Computed values

crystal; space group; case; functional; remark; log10 of the nitrogen solubility (atoms per host atom) at 100 °C; log10 of the nitrogen solubility (atoms per host atom) at 400 °C; log10 of the nitrogen solubility (atoms per host atom) at 800 °C
B2 Ti1; P6/mmm; nitrogen interstitial, NH3 and H2 partial pressures of 1 bar each, compound formation neglected; r2SCAN meta-GGA; not checked against measurements; -70.8; -38.6; -23.4
Re; P63/mmc; N bound to a monovacancy, vacancies in thermal equilibrium, N2 partial pressure of 1 bar, neglecting compound formation; RPBE on rescaled r2SCAN geometries; not checked against measurements; -41.6; -24.8; -16.9
TaSi2; P6222; interstitial N, under 1 bar of N2, if no compound forms; r2SCAN meta-GGA; not checked against measurements; -28.9; -18.1; -13.1
Ta2AlC; P63/mmc; interstitial N, under 1 bar of N2, if no compound forms; r2SCAN meta-GGA; "not checked against measurements; beyond the dilute limit, so only a formal value"; 16.3; 6.7; 2.3